Simulation summary

Compound & Space group & System & Theory & Remark & Result \\
\hline
N on O's site near the interface of Al2O3 on Al0.25Ga0.75N(0001) & - & 4.7 Å into the amorphous Al2O3 from interface 1, the Ga face, (0001), of Al0.25Ga0.75N against Al2O3, at a site bonded to 3 Al & HSE06 & one site in one model; a metastable level; includes a wider rearrangement of the stack; this method missed its lab check; includes rebonding & mass-weighted atomic displacement on charge capture or emission, ΔQ (+1/0) 14.9 amu^½ Å \\
3C-silicon carbide & F-43m & point defect Sc_{Si}, net spin 0 μB at charge +1 and 1 μB at charge 0 & HISS & the spin is unsure; may be a broken-symmetry spin state & mass-weighted structural difference ΔQ = (Σ m_i ΔR_i²)^½ between charge states +1 and 0 1.21 amu^½ Å; largest atomic displacement between the +1 and 0 charge states 0.17 Å \\
H_i near the Si3N4/Al0.25Ga0.75N interface, both polar faces of Al0.25Ga0.75N & - & 5.7 Å into the amorphous Si3N4 from interface 2, the N face, (000-1), of Al0.25Ga0.75N against Si3N4, bonded to 1 N at charge +1, bonded to 1 Si at charge -1 & HSE06 & one site in one model; the defect moves or rebonds away from this site; its depth differs with its charge; this method missed its lab check; includes rebonding & mass-weighted atomic displacement on charge capture or emission, ΔQ (+1/-1) 8.4 amu^½ Å \\
gallium arsenide & - & point defect Pt_{i}, net spin 1 μB at charge +1 and 0 μB at charge 0 & HSE06 & - & mass-weighted structural difference ΔQ = (Σ m_i ΔR_i²)^½ between charge states +1 and 0 4.95 amu^½ Å; largest atomic displacement between the +1 and 0 charge states 0.26 Å \\
cubic diamond (carbon) & - & point defect W_{C}, net spin 1 μB at charge -1 and 0 μB at charge -2, in a metastable form at charge -1 & r2SCAN & - & mass-weighted structural difference ΔQ = (Σ m_i ΔR_i²)^½ between charge states -1 and -2 1.57 amu^½ Å; largest atomic displacement between the -1 and -2 charge states 0.11 Å \\
quartz (silica) & P3_221 & point defect Tc_{Si}, net spin 3 μB at charge -2 and 4 μB at charge -3, in a metastable form at charge -2 & DD-r2SCAN & an unsure charge correction & mass-weighted structural difference ΔQ = (Σ m_i ΔR_i²)^½ between charge states -2 and -3 4.19 amu^½ Å; largest atomic displacement between the -2 and -3 charge states 0.42 Å \\
N on O's site near the interface of amorphous HfO2 on amorphous In3GaZn2O8 & - & 0.5 Å into the amorphous In3GaZn2O8 from interface 1, at a site bonded to 1 Ga + 1 Hf + 1 Zn & HSE06 & one site in one model; a metastable level; the glass itself may hold the carrier; includes a wider rearrangement of the stack; not converged with the cell's size; its depth differs with its charge; this method missed its lab check; includes rebonding & mass-weighted atomic displacement on charge capture or emission, ΔQ (+4/+3) 18.4 amu^½ Å \\
V_Si near the interface of SiO2 on the 4H polytype of SiC, (11-20) face & - & 5.3 Å into the 4H-SiC from interface 1, at a site bonded to 4 C & HSE06 & one site in one model; the defect moves or rebonds away from this site; this method missed its lab check; includes rebonding & mass-weighted atomic displacement on charge capture or emission, ΔQ (+1/-1) 9.6 amu^½ Å \\
zinc oxide & - & Ag_{Zn}–V_{O}, net spin 0 μB at charge +1 and 1 μB at charge 0 & DD-r2SCAN & one charge is never the lowest (negative U) & mass-weighted structural difference ΔQ = (Σ m_i ΔR_i²)^½ between charge states +1 and 0 7.19 amu^½ Å; largest atomic displacement between the +1 and 0 charge states 0.43 Å \\
germanium & - & S_{Ge}–Sn_{Ge}, net spin 1 μB at charge +1 and 0 μB at charge 0 & DD-r2SCAN & it has rearranged away from the named sites & mass-weighted structural difference ΔQ = (Σ m_i ΔR_i²)^½ between charge states +1 and 0 8.32 amu^½ Å; largest atomic displacement between the +1 and 0 charge states 1.14 Å \\
zinc-blende InP & F-43m & In on P's site, net spin 0 μB at charge +4 and 1 μB at charge +3 & HSE06 & one charge is never the lowest (negative U) & mass-weighted structural difference ΔQ = (Σ m_i ΔR_i²)^½ between charge states +4 and +3 7.19 amu^½ Å; largest atomic displacement between the +4 and +3 charge states 0.54 Å \\
beta-Si3N4 & P63/m & B on Si's site next to Si on N's site, on the N site with 3 Si neighbours at a mean 1.74 Å, net spin 1 μB at charge -1 and 0 μB at charge -2, in a metastable form at charge -1 & r2SCAN & one charge is never the lowest (negative U); the same atoms are lower as another defect & mass-weighted structural difference ΔQ = (Σ m_i ΔR_i²)^½ between charge states -1 and -2 2.64 amu^½ Å; largest atomic displacement between the -1 and -2 charge states 0.42 Å \\
silicon & - & In_{Si}–Sn_{Si}, net spin 1 μB at charge 0 and 0 μB at charge -1 & DD-r2SCAN & the pair isn't bound at some charges & mass-weighted structural difference ΔQ = (Σ m_i ΔR_i²)^½ between charge states 0 and -1 1.42 amu^½ Å; largest atomic displacement between the 0 and -1 charge states 0.07 Å \\
near-interfacial O vacancy in the Al2O3/InP(001) heterostructure (In-terminated substrate) & - & 3.5 Å into the amorphous Al2O3 from interface 1, the upper cation-terminated (001) face of InP against Al2O3, at a site bonded to 3 Al & HSE06 & one site in one model; one charge is only metastable; includes a wider rearrangement of the stack; a lower structure may be missing; this method missed its lab check; includes rebonding & mass-weighted atomic displacement on charge capture or emission, ΔQ (+2/+1) 16.9 amu^½ Å \\
zinc telluride & - & point defect Ni_{Zn}, net spin 2 μB at charge 0 and 1 μB at charge -1 & r2SCAN & - & mass-weighted structural difference ΔQ = (Σ m_i ΔR_i²)^½ between charge states 0 and -1 2.80 amu^½ Å; largest atomic displacement between the 0 and -1 charge states 0.12 Å \\
magnesium oxide & - & point defect Cu_{Mg}, net spin 2 μB at charge +1 and 1 μB at charge 0 & HSE06 & - & mass-weighted structural difference ΔQ = (Σ m_i ΔR_i²)^½ between charge states +1 and 0 1.31 amu^½ Å; largest atomic displacement between the +1 and 0 charge states 0.17 Å \\
cubic cuprous oxide & Pn-3m & point defect Cl_{O}, net spin 1 μB at charge 0 and 0 μB at charge -1, in a metastable form at charge -1 & r2SCAN & it has rearranged away from the named sites; one charge is never the lowest (negative U) & mass-weighted structural difference ΔQ = (Σ m_i ΔR_i²)^½ between charge states 0 and -1 4.14 amu^½ Å; largest atomic displacement between the 0 and -1 charge states 0.39 Å \\
monoclinic hafnium oxide & P2_1/c & W_{Hf}–H_{i}, net spin 1 μB at charge 0 and 2 μB at charge -1 & DD-r2SCAN & - & mass-weighted structural difference ΔQ = (Σ m_i ΔR_i²)^½ between charge states 0 and -1 3.32 amu^½ Å; largest atomic displacement between the 0 and -1 charge states 0.27 Å \\
zinc selenide & - & point defect Se_{Zn}, net spin 0 μB at charge +2 and 1 μB at charge +1 & r2SCAN & one charge would lose its carrier to a band & mass-weighted structural difference ΔQ = (Σ m_i ΔR_i²)^½ between charge states +2 and +1 5.47 amu^½ Å; largest atomic displacement between the +2 and +1 charge states 0.54 Å \\
β-gallium oxide & - & point defect P_{O}, on the O site with 4 Ga neighbours at a mean 2.01 Å, and after taking an electron on the O site with 3 Ga neighbours at a mean 1.87 Å, net spin 0 μB at charge +7 and 1 μB at charge +6 & HISS & it has rearranged away from the named sites; the same atoms are lower as another defect; one charge is never the lowest (negative U); an unsure charge correction & mass-weighted structural difference ΔQ = (Σ m_i ΔR_i²)^½ between charge states +7 and +6 13.11 amu^½ Å; largest atomic displacement between the +7 and +6 charge states 1.73 Å \\
alpha-alumina & R-3c & point defect W_{i}, net spin 2 μB at charge +2 and 1 μB at charge +1 & HSE06 & - & mass-weighted structural difference ΔQ = (Σ m_i ΔR_i²)^½ between charge states +2 and +1 1.02 amu^½ Å; largest atomic displacement between the +2 and +1 charge states 0.07 Å \\
monoclinic IGZO & P2/m & Mg_{Zn}–F_{i}, with its cations ordered, net spin 1 μB at charge 0 and 0 μB at charge -1 & HSE06 & the same atoms are lower as another defect & mass-weighted structural difference ΔQ = (Σ m_i ΔR_i²)^½ between charge states 0 and -1 5.34 amu^½ Å; largest atomic displacement between the 0 and -1 charge states 0.57 Å \\
C-type yttrium oxide & - & point defect Co_{Y}, on the Y site with 6 O neighbours at a mean 2.28 Å, net spin 3 μB at charge +1 and 4 μB at charge 0, in a metastable form at charge +1 & HISS & the same atoms are lower as another defect & mass-weighted structural difference ΔQ = (Σ m_i ΔR_i²)^½ between charge states +1 and 0 2.82 amu^½ Å; largest atomic displacement between the +1 and 0 charge states 0.33 Å \\
anatase titanium dioxide & - & vanadium-on-Ti substitution, net spin 1 μB at charge 0 and 2 μB at charge -1 & HSE06 & - & mass-weighted structural difference ΔQ = (Σ m_i ΔR_i²)^½ between charge states 0 and -1 1.58 amu^½ Å; largest atomic displacement between the 0 and -1 charge states 0.11 Å \\
a Ge vacancy near the interface of GeO2 on Ge(001) & - & 0.1 Å into the amorphous GeO2 from interface 2, at a site bonded to 1 Ge + 3 O & HSE06 & one site in one model; one charge is only metastable; includes a wider rearrangement of the stack; not converged with the cell's size; this method missed its lab check; includes rebonding & mass-weighted atomic displacement on charge capture or emission, ΔQ (+2/0) 24.6 amu^½ Å \\
monoclinic zirconia & - & point defect Au_{Zr}, net spin 1 μB at charge -2 and 0 μB at charge -3, in a metastable form at charge -2 & HISS & it has rearranged away from the named sites & mass-weighted structural difference ΔQ = (Σ m_i ΔR_i²)^½ between charge states -2 and -3 16.24 amu^½ Å; largest atomic displacement between the -2 and -3 charge states 1.09 Å \\
sinoite (disilicon dinitride oxide) & - & point defect P_{Si}, net spin 0 μB at charge +1 and 1 μB at charge 0 & DD-r2SCAN & one charge is never the lowest (negative U) & mass-weighted structural difference ΔQ = (Σ m_i ΔR_i²)^½ between charge states +1 and 0 3.01 amu^½ Å; largest atomic displacement between the +1 and 0 charge states 0.49 Å \\
c-indium oxide & - & point defect As_{O}, net spin 0 μB at charge +3 and 1 μB at charge +2, in a metastable form at charge +3 & r2SCAN & it has rearranged away from the named sites; one charge is never the lowest (negative U) & mass-weighted structural difference ΔQ = (Σ m_i ΔR_i²)^½ between charge states +3 and +2 6.72 amu^½ Å; largest atomic displacement between the +3 and +2 charge states 1.00 Å \\
interstitial C near the a-Al2O3/a-InGaZn4O7 interface & - & 5.7 Å into the amorphous InGaZn4O7 from interface 2, bonded to 3 O at charge +4, bonded to 1 In + 2 O at charge +2 & HSE06 & one site in one model; one charge is only metastable; includes a wider rearrangement of the stack; not converged with the cell's size; an unsure charge correction; its depth differs with its charge; this method missed its lab check; includes rebonding & mass-weighted atomic displacement on charge capture or emission, ΔQ (+4/+3) 27.4 amu^½ Å \\
ordered Hf0.5Zr0.5O2 & Pc & point defect V_{Hf}, net spin 1 μB at charge -1 and 0 μB at charge -2 & HSE06 & - & mass-weighted structural difference ΔQ = (Σ m_i ΔR_i²)^½ between charge states -1 and -2 2.75 amu^½ Å; largest atomic displacement between the -1 and -2 charge states 0.25 Å \\
a Ga vacancy near the interface of Al2SiO5 on GaN(0001) & - & 0.8 Å into the GaN from interface 1, the Ga face, (0001), of GaN against Al2SiO5, at a site bonded to 3 N + 1 O & HSE06 & one site in one model; this method missed its lab check; includes rebonding & mass-weighted atomic displacement on charge capture or emission, ΔQ (+1/-1) 11.5 amu^½ Å \\
Mg_Hf point defect close to the interface of amorphous HfO2 on amorphous SiO2 & - & 0.2 Å into the amorphous SiO2 from interface 2, at a site bonded to 7 O & HSE06 & one site in one model; a metastable level; includes a wider rearrangement of the stack; involves a charge at which the stack's own anions bond to each other; not converged with the cell's size; this method missed its lab check; includes rebonding & mass-weighted atomic displacement on charge capture or emission, ΔQ (0/-1) 21.0 amu^½ Å \\